[DFT (r2SCAN)] α-pentatantalum trisilicide (I4/mcm), wavelength: 633, thickness: 10: smallest principal value of ħω_p = 3.96 eV, ratio of the two largest principal plasma energies (smaller/larger) = 0.96, reflectivity at 633 nm = 53 %, −Re(ε)/Im(ε) at a wavelength of 633 nm = 0.00, perceptual lightness L* = 77, a* value = 0.00
[DFT (r2SCAN)] InGaVO4 (R3m): E_form = -1.99 eV/atom
[DFT (r2SCAN)] Sc3CoRu3In (R-3m): magnetic moment = 0.00 Bohr magnetons per atom
[HSE06+D3] BONH2 (P2_12_12_1): E_form = -1.18 eV/atom
[DFT (r2SCAN)] Sr4MgPd (F-43m) (remark: the magnetic order is undecided): magnetic moment = 0.09 Bohr magnetons per atom
[Boltzmann equation in the hybrid HSE06] Zn2WMo2O8 (Cmc2_1), temperature: 300: κl,avg (HSE06, T = 300 K) = 9.2 W/mK, lattice thermal conductivity along the least conductive direction at 300 K (BTE, HSE06) = 6.23 W/mK, max-to-min anisotropy ratio of the phonon thermal conductivity at 300 K from HSE06 BTE calculations = 1.86, HSE06-BTE average phonon linewidth normalized by frequency at 300 K = 1.28 %, relative coherence contribution to the lattice thermal conductivity at 300 K (BTE, HSE06) = 3.20 %
[DFT (r2SCAN)] (105)-oriented Sc4ZrP5 surface (Immm): surface formation energy = 0.83 J/m²
[DFT (r2SCAN)] Na2LaAg(BO3)2 (P21/c), temperature: 300: lattice thermal conductivity along the most conductive direction at 300 K (BTE, r2SCAN) = 1.11 W/mK, direction-averaged phonon thermal conductivity of the isotopically pure crystal at 300 K from the Boltzmann transport equation with r2SCAN = 1.02 W/mK, four-phonon contribution to the total scattering rate of heat-carrying phonons at 300 K (BTE, r2SCAN) = 17.4 %, thermal-conductivity-weighted median phonon mean free path at 300 K from r2SCAN BTE calculations = 9.4 nm, a-axis lattice thermal conductivity at 300 K (r2SCAN, phonon BTE) = 1.03 W/mK, κ_lat,b (300 K, BTE, r2SCAN) = 1.07 W/mK
[r2SCAN+rVV10] Sr4BiSbTe (I212121): E_form = -1.46 eV/atom
[DFT (r2SCAN)] HfTaCo (P4/mbm): E_form = -0.14 eV/atom
[hybrid DFT (HSE06)] Cs2CaH4 (I4/mmm): V/N = 23.6 Å³/atom
[DFT (r2SCAN)] Hf4C3 (Cmmm): density = 12.54 g cm⁻³, formation energy with respect to competing phases = 39 meV/atom, E_coh per atom = 7.90 eV/atom, N(EF) = 0.39 per eV per atom
[DD-RSH-CAM with spin-orbit coupling] In2Se3 (P63mc): calculated Eg^dir − Eg (DD-RSH-CAM) = 0.37 eV
[DFT (r2SCAN)] Li4B3C5 (Pmm2): formation energy with respect to competing phases = 39 meV/atom, N(EF) = 0.07 per eV per atom
[r2SCAN+U] Bi2FeInO6 (Pc): shear modulus μ = 51 GPa, Young's modulus = 130 GPa
[DFT (r2SCAN)] (001)-oriented YHfZr4GeNbO16 surface (P-42m): surface formation energy = 1.10 J/m²
[r2SCAN, from the Fermi surface] Ti4Mo3 (R-3): average plasma frequency = 3.08 eV
[vdW-DF3-opt2] Ta2CBi2S2 (R-3m): calculated energy gap = 0.00 eV
[DFT (r2SCAN)] CuAuBe2 (Fm-3m), (111) surface: E_vac − EF = 4.40 eV
[DFT (r2SCAN)] NbNi4Zn (F-43m): ratio of the two largest principal plasma energies (smaller/larger) = 1, planar-surface αs = 35 %, daylight transmittance at a film thickness of 10 nm = 18 %, −Re(ε)/Im(ε) at a wavelength of 633 nm = 0.10, reflectivity at 633 nm = 55 %, difference in %R between polarizations (λ = 633 nm) = 0 points
[r2SCAN+U] Ni5O8 (P6_3mc): density = 5.10 g cm⁻³, formation energy with respect to competing phases = 117 meV/atom
[DFT (r2SCAN)] selenium monosulfide (P3_121): density = 3.25 g cm⁻³, E_coh per atom = 2.69 eV/atom [experiment: SeS (phase not stated): density 3.2 g/cm³]
[r2SCAN+U] Ti2Ta6O11 (P-3m1): V/N = 12.2 Å³/atom
[phonons alone in r2SCAN, at 300 K] Sc4GaS3 (Pm-3m), spin-orbit: if heavy: phonon-limited electrical resistivity at 300 K = 33.77 μΩ·cm, r2SCAN electron mean free path at 300 K, including any spin-orbit correction = 9.1 nm
[hybrid DFT (HSE06)] PdO2 (R-3m): calculated energy gap = 2.89 eV
[r2SCAN+rVV10] Te5S (C2): K0 = 22 GPa
[r2SCAN, from the Fermi surface] ZnAl4 (R-3m): average plasma frequency = 10.61 eV
[DFT (r2SCAN)] Gd3O3N (R3m): shear modulus μ = 58 GPa, Young's modulus = 155 GPa
[DFT (r2SCAN)] NaMgTl (P4/nmm): E_form = -0.08 eV/atom
[DFT (r2SCAN)] Zr5Al2SiN (Cc): E_form = -0.92 eV/atom
[DFT (r2SCAN)] (10-11)-oriented 3R-lithium titanium disulfide surface: surface formation energy = 0.61 J/m²
[r2SCAN+rVV10] ScAlCO (R-3m): E_form = -1.95 eV/atom